Simulation summary

Calculations on AlIn₂GaTeSe₃ (Cm) with HSEsol (remark: doubtful: it includes the strain energy of another functional's geometry) yield a ΔE_mix vs. Cm In₃GaTeSe₃ and Cm Al₃GaTeSe₃ of 13.26 meV per atom.